Calculated properties

1. Ba2PdH4 [Pnma], (010) surface: band alignment in G0W0 (on r2SCAN's bands) ionisation energy of the most stable surface (G₀W₀) 4.08 eV, E_vac − E_CBM (G_0W_0) 1.51 eV
2. orthorhombic ZnGeN2 [Pna21]: r2SCAN+rVV10 heat of formation -0.40 eV per atom
3. GdBiS3 [R3c]: r²SCAN bulk modulus 61 GPa
4. ordered Cd0.75Zn0.25Te [I-42m, #121], point defect Ag_Zn: r2SCAN+rVV10, against HSE06's band edges acceptor ionization energy 0.22 eV, ionisation energy of the defect's deepest level with respect to the closer band edge 0.22 eV
5. La2Te4O11(001) [C2/c, #15]: r²SCAN (remark: with the H2O split) E_ads (H2O, metal/metalloid ion site) -0.60 eV
6. DyAl3C3 [P63/mmc, #194]: r²SCAN bulk modulus 169 GPa
7. AuO [C2/m, #12], point defect Na_i: a hydrogen-like model (on r2SCAN+rVV10's band mass) (remark: a hydrogen-like estimate) depth of the donor charge transition level from the CBM 0.12 eV, ionisation energy of the defect's deepest level with respect to the closer band edge 0.12 eV
8. Mg2GeO4 [Fd-3m]: HSE06 theoretical bandgap energy 5.19 eV [experiment: Mg2GeO4 (spinel, Fd-3m): optical gap 5.1 eV (film, spectroscopic ellipsometry)]
9. Dy2InTe [Cmcm, #63]: r²SCAN modulus of rigidity 37 GPa, tensile modulus 93 GPa
10. Sr2ZnAsN [P21/m, #11]: HSE06 theoretical bandgap energy 1.51 eV
11. Sc2CoIr5B2(110) [P4/mbm, #127], NM calculation: r²SCAN vacuum work function 4.50 eV
12. wurtzite-derived beryllium silicon nitride: HSE06 theoretical bandgap energy 6.49 eV